When tin substituting for antimony in In4GaP3Sb2 in F222 (1 out of 6) is calculated with r²SCAN, the computed energy of the lowest unoccupied state relative to the highest occupied state is 0.000 eV.

We ran r2SCAN+rVV10 on Cs6Tl3Ti3Br16Cl2 in I4mm (pair in the far arrangement) and found that its M_tot per cell is 3 Bohr magnetons and its maximum local spin moment is 0.906 Bohr magnetons.

When Pb4Sn4Se2TeS5 in Immm is calculated with GGA-PBEsol, the Debye temperature from elastic wave velocities is 234.4 K.

When the (001) face of CmAs in Fm-3m (5.8-Å-thick slab) is calculated with GGA-PBEsol, the E_surf is 0.8 J/m².